According to HSE06+BSE, Sc2H2FBr3 [P3m1] has a binding energy of the lowest direct exciton of 0.715 eV, an energy of the lowest bright exciton of 3.370 eV and a refractive index at 589 nm with excitons of 2.433.
According to HLE17, C14H8Se2 [P21/c] has an electron effective mass of 2.75 electron masses.
At the DFT (LDA) level, cubic Ag₄AuHf [F-43m] (remark: doubtful: it includes the strain energy of another functional's geometry) shows a formation energy of 0.04 eV per atom.
According to DFT-PBEsol, monoclinic AlIn₃P₃As [Cm] (-1.2% (010) biaxial strain) has a volume of 24.3 Å³ per atom.
At the DFT-r2SCAN level, trigonal Zn₂SnSeTe₂ [P3m1] shows a volume of 30.9 Å³ per atom.
At the DFT-r2SCAN level, Y6CoBiSb [P-6] (+1% biaxial strain in the (10-10) plane) shows a theoretical band gap of 0.00 eV.
According to DFT-PBEsol, orthorhombic Cu₇Ag₂ [Immm] has a formation energy of 0.05 eV per atom.
According to DFT-HSE06, orthorhombic ZnBa₂S₃ [Pnma] (-0.8% (001) biaxial strain) has a longest distance from S to its first shell of neighbours of 2.449 Å and a strain normal to the (001) plane of 0.582 %.